- As3 La4 (I-43d), (100) slab, terminated by a half-occupied layer of As over 2 La: r2SCAN+rVV10 γ_surf 1.22 J/m2
- S7 Y5 (C2/m), (010) slab, terminated by S7 Y5 over S7 Y5: r2SCAN meta-GGA γ_surf 1.16 J/m2
- η-MgZn2 (P63/mmc), (10-11) surface, ending in half a plane of Zn over 2 Zn: r2SCAN meta-GGA γ_surf 1.07 J/m2
- ZrCuSi (Pnma), (100) surface, ending in half a plane of Zr over half a plane of Zr and Cu: r2SCAN meta-GGA γ_surf 2.24 J/m2